Dissolved Li in TiB2 [P6/mmm] (rich limits set by the pure elements or spontaneous vacancies, ignoring other compounds) was studied in optB86b-vdW on r2SCAN geometries (remark: the same calculation in r2SCAN missed its lab check; may not be converged with the cell's size; this route is in doubt), where its Q (V_Ti mechanism, equilibrium, Ti-rich, from the most stable site) equals 10.60 eV and its Q (V_Ti mechanism, equilibrium, B-rich, from the most stable site) equals 7.31 eV.